Calculated properties

compound	space group	case	method	remark	result
Ti₆CSb₂	P6̄2m, no. 189	Nᵢ⁰, 27 atoms per supercell, pure elements as reference	r²SCAN	-	formation energy E_f -1.8 eV
Sr3PtIn3Sn2	P-62m	-	MACE-MPA-0 (machine-learned potential)	-	cell volume per atom 28 Å3/atom
Yb₃Pd₄	R3̄, no. 148	Heᵢ⁰, supercell of 28 atoms	GGA-PBEsol	-	maximum host-atom displacement 0.307 Å
InAl₅As₆	R3, no. 146	Inᵢ⁰, supercell of 24 atoms	r²SCAN	doubtful	total magnetic moment per cell 0.100 Bohr magnetons; largest local spin magnetic moment μ_spin 0.006 Bohr magnetons